| Crystal | Symmetry | Case | Functional | Remark | Result |
|---|---|---|---|---|---|
| ordered In<sub>0.5</sub>Al<sub>0.5</sub>Te | R3m | (11-20)-oriented surface, 10.1 Å film | BEEF-vdW | doubtful: it includes the strain energy of another functional's geometry | surface energy 0.3 J/m2 |
| La2Au3Cu | Pmm2 | neutral La-on-Au antisite (next to 3 Au), 24-atom cell, from the pure elements | vdW-DF3-opt1 | doubtful: it includes the strain energy of another functional's geometry | formation energy 1.6 eV |
| MgScRhPd | F-43m | (110)-oriented surface, 11.2 Å film | r2SCAN+SOC | - | work function 4.0 eV |
| Ag3Al5 | Cm | (010) surface, 5.8 Å film | r2SCAN | - | density of states within about 0.2 eV of the Fermi level 0.332 states/eV per atom |
| MgMnZn<sub>6</sub> | Amm2 | (010)-oriented surface, 12.4 Å film | r2SCAN | doubtful: it includes the strain energy of another functional's geometry | surface energy 1.0 J/m2 |
| Nb2NiAl3 | P63/mmc | neutral Al vacancy, 36-atom cell | HSE06 | - | density of states within about 0.4 eV of the Fermi level 0.412 states/eV per atom |
| BaSrSi | F-43m | - | MS-B86bl | - | computed band gap 0.4 eV |
| SrZn<sub>2</sub>Ge<sub>2</sub> | P4/nmm | (100)-oriented surface, 8.7 Å film | r2SCAN | - | work function 3.8 eV |
| MgTi | P4/nmm | Mn substituting for Mg, 1 in 18 | r2SCAN+rVV10 | doubtful: it includes the strain energy of another functional's geometry | substitution energy 0.2 eV |
| Ag<sub>4</sub>Cu<sub>3</sub> | I4mm | - | PBEsol | - | volume 14 Å³/atom |
| HfTa2Nb5N8 | P1 | neutral N vacancy (site 1 of 8), 32-atom cell, from the pure elements | PBEsol | - | formation energy 3.0 eV |
| MgIrZn | I4mm | (110)-oriented surface, 17.8 Å film | r2SCAN | - | density of states within about 0.2 eV of the Fermi level 0.362 states/eV per atom |